Computed values

Ga_Al defect near the Al2O3-on-Al0.25Ga0.75N(0001) interface, 0.9 Å into the amorphous Al2O3 from interface 2, the N face, (000-1), of Al0.25Ga0.75N against Al2O3, at a site bonded to 1 N + 3 O by r2SCAN (remark: one site in one model; shallow levels aren't counted) → q (E_VBM ≤ EF ≤ E_CBM, Al0.25Ga0.75N) 0.00 e